Simulation summary

[r2SCAN+rVV10] LiMnI4 in P2/m: magnetic moment per atom = 0.67 μB per atom
[HSE06 hybrid DFT] α-bismuth(III) oxide: theoretical min. direct gap = 3.58 eV; vs expt.: Bi2O3 (β, tetragonal, P-421c): band gap = 2.58 eV